First-principles data

| compound | symmetry | system | functional | computed smallest direct gap [eV] |
|---|---|---|---|---|
| Al$_{3}$GaInSb$_{5}$ | Cm, #8 | (010) slab, film thickness 8.8 Å | HSE | 1.316 |